DFT results

r²SCAN gives Sn2Mg2Y in No. 123 (remark: metallic, and in good metals electrons carry most of the heat) a Pugh's ratio B/G of 3.24, a longitudinal speed of sound of 4.01 km s⁻¹, a shear-wave speed cs of 1.88 km s⁻¹, an average sound velocity of 2.11 km s⁻¹, a ΘD of 214 K and a glass limit of κ_lat of 0.50 W/m-K.
r²SCAN predicts that GaV3 in No. 123 (remark: metallic, and in good metals electrons carry most of the heat) has a Pugh's ratio B/G of 1.53, a longitudinal speed of sound of 6.05 km s⁻¹, a shear-wave speed cs of 3.58 km s⁻¹, an average sound velocity of 3.96 km s⁻¹, a ΘD of 491 K and a glass limit of κ_lat of 1.3 W/m-K. Experimentally, GaV3 (Pm-3n) has a Debye temperature of 310 K (0 K, calorimetric, argon-quenched from 1250 °C).